{"formula": "BaCaW2S8", "sg": "I-4, no. 82", "xc": "SevenNet-0+D3(BJ) (machine-learned potential)", "remark": "doubtful: the cell and its end members may not have kept one structure", "ΔE_mix vs. I41/a BaWS4 and I41/a CaWS4 [meV atom⁻¹]": 9.840}